DFT results

When Co4InAs3 (No. 44) is calculated with r²SCAN, the electric field gradient Vzz at In is -6.67 ×10²¹ V/m², the EFG asymmetry (In) is 0.47, the abs(CQ) for In is 125 MHz and the highest nuclear quadrupole resonance frequency of indium is 20.4 MHz. When SrLa2Te3 (No. 71) is calculated with r2SCAN+rVV10, the absorptive part of the interband relative permittivity at 0.5 eV is 22, the absorptive part of the interband relative permittivity at 0.75 eV is 5.9, the absorptive part of the interband relative permittivity at 1 eV is 2.1, the absorptive part of the interband relative permittivity at 1.25 eV is 2.1, the absorptive part of the interband relative permittivity at 1.5 eV is 2.8 and the absorptive part of the interband relative permittivity at 2 eV is 2.5.